Calculated properties

InBiS<sub>2</sub> [#160] was studied in B1WC, where its computed band gap equals 1.4 eV. Within r²SCAN, Sc<sub>2</sub>InY<sub>3</sub>N<sub>6</sub> [#164] is found to have a volumetric mass density of 5.804 g cm⁻³, a mean nearest-neighbour distance of 2.348 Å, an a-axis lattice constant of 3.360 Å, a lattice constant c of 16.26 Å and a mean bond length between the Y site and its 6 nearest neighbours of 2.398 Å. Within vdW-DF-cx+SOC, TiMoS3Se [Cm] is found to have a computed band gap of 0.0 eV. Within mBEEF, FePtNi [#107] is found to have a magnetic moment of 1.4 μB per atom. Within PBEsol, In<sub>3</sub>NPSb [#156] is found to have an average DOS within approximately ±0.2 eV of the Fermi level of 0.206 states/eV per atom, a G<sub>VRH</sub> of 20.03 GPa, a Hill-averaged Young's modulus of 54.23 GPa, a second-order elastic constant C<sub>11</sub> of 86.79 GPa, a second-order elastic constant C<sub>12</sub> of 45.97 GPa and a second-order elastic constant C<sub>13</sub> of 43.94 GPa. Within PBEsol, MgZn4S5 [I-4m2] is found to have a min. optical phonon freq. at Γ (imag. as negative) of 60.71 cm-1, an average high-frequency dielectric constant of 5.649, a directionally averaged lattice thermal conductivity κ<sub>L</sub> at 300 K of 17.18 W/m·K, a 300 K lattice thermal conductivity (LTC) transverse to the c axis of 19.57 W/m·K, an average κ<sub>L</sub> at 300 K (isotopically pure) of 18.04 W/m·K and a zero-frequency electronic refractive index (directional average) of 2.377. Sr<sub>2</sub>ScTaO<sub>6</sub> [#87] was studied in WC (remark: doubtful: it includes the strain energy of another functional's geometry), where its formation enthalpy equals -3.3 eV atom⁻¹. Within PBEsol, Y<sub>3</sub>CuSnS<sub>7</sub> [#173] (+3% (0001) biaxial strain, out-of-plane dimension fixed) is found to have a min. optical phonon freq. at Γ (imag. as negative) of 55.07 cm-1, an average high-frequency dielectric constant of 8.146 and a zero-frequency electronic refractive index (directional average) of 2.854. Within SCAN, YHfPt4Al2 [P-6m2] is found to have an average DOS within approximately ±0.2 eV of the Fermi level of 0.524 states/eV per atom. Within r²SCAN, CoIr3Sb4Te4 [R3] (remark: without LO-TO splitting) is found to have a highest optical phonon frequency at Γ of 235 cm-1. Within PET-OMat-S (machine-learned potential), ordered Mg<sub>0.25</sub>Cd<sub>0.75</sub>S<sub>0.25</sub>Te<sub>0.75</sub> [#38] is found to have a min. optical phonon freq. at Γ (imag. as negative) of 28.21 cm-1. GeP [P-6m2] was studied in rev-vdW-DF2, where its average DOS within approximately ±0.2 eV of the Fermi level equals 0.430 states/eV per atom, its avg. Fermi velocity v<sub>F</sub> equals 10.69 10⁵ m/s and its total-energy difference E − E_P-3m1 equals 245.3 meV/atom.